{"formula": "HfTa2ZrSi4 (hafnium tantalum zirconium silicide)", "sg": "Pmm2", "case": "ε_biax = +1% in the (001) plane", "xc": "rev-vdW-DF2", "volume per atom [Å^3/atom]": 17.1}
{"formula": "ScIn3O6 (scandium indium oxide)", "sg": "P-3m1", "xc": "MACE-MPA-0 (machine-learned potential)", "modulus of rigidity (Hill average) [GPa]": 49.91, "VRH Young's modulus [GPa]": 134.5, "second-order elastic constant C11 [GPa]": 229.9, "second-order elastic constant C12 [GPa]": 160.1, "second-order elastic constant C13 [GPa]": 92.49, "second-order elastic constant C33 [GPa]": 197.3}
{"formula": "SnCaSr5GeO2", "sg": "Amm2", "xc": "DFT-LDA", "formation energy per atom [eV atom⁻¹]": -1.68}
{"formula": "zincblende SnGe", "xc": "PET-OMat-S (machine-learned potential)", "volume per atom [Å^3/atom]": 30.0}
{"formula": "lanthanum lutetium oxide", "sg": "P3m1", "case": "ε_biax = -0.75% in the (0001) plane", "xc": "DFT (PBEsol)", "volume per atom [Å^3/atom]": 14.0}
{"formula": "In2PAs", "sg": "R3m", "xc": "DFT-LDA", "formation energy per atom [eV atom⁻¹]": -0.20}
{"formula": "HfSSe", "sg": "P3m1", "case": "25% unlike-species pairs, P3m1 ordering", "xc": "optB88-vdW", "computed energy gap [eV]": 0.39}
{"formula": "Pd-Ni compound PdNi", "sg": "P-6m2", "case": "(10-10)-layered antiferromagnetic order", "xc": "DFT (PBE)", "ρ [g/cm3]": 10.23, "average nearest-neighbor distance [Å]": 2.627}
{"formula": "tantalum(V) oxide", "sg": "Cmmm", "case": "uniaxially strained by +1.5% along [001]", "xc": "HSE06@PBE", "computed energy gap [eV]": 3.90, "measured": "unstrained Ta2O5 (phase not stated): band gap 3.9 eV"}
{"formula": "Ir-Co compound IrCo3", "sg": "Pm-3m", "xc": "PET-OMat-S (machine-learned potential)", "remark": "without LO-TO splitting", "highest Γ-point phonon frequency [cm⁻¹]": 205}
{"formula": "TaSnTe4 (tantalum tin telluride)", "sg": "P2/m", "xc": "DFT (PBE)", "remark": "doubtful: it includes the strain energy of another functional's geometry", "formation energy per atom [eV atom⁻¹]": -0.21}
{"formula": "Mg2AsI", "sg": "R3m", "case": "ε_biax = -1.5% in the (0001) plane", "xc": "DFT (PBEsol)", "volume per atom [Å^3/atom]": 30.6}
{"formula": "CoAgSi2 (cobalt silver silicide)", "sg": "Pmc21", "xc": "DFT-LDA", "D(E) averaged from about 0.2 eV below to about 0.2 eV above EF [states/eV per atom]": 0.368}
{"formula": "Sn7Si3 (tin silicide)", "sg": "Imm2", "case": "ε_biax = +2% in the (001) plane", "xc": "vdW-DF", "volume per atom [Å^3/atom]": 28.3}
{"formula": "SbB5P6", "sg": "Amm2", "xc": "DFT-LDA", "remark": "doubtful: it includes the strain energy of another functional's geometry", "formation energy per atom [eV atom⁻¹]": 0.50}
{"formula": "SnSi3C4", "sg": "Cm", "xc": "DFT (PBE)", "CBM effective mass [m_0]": 0.37}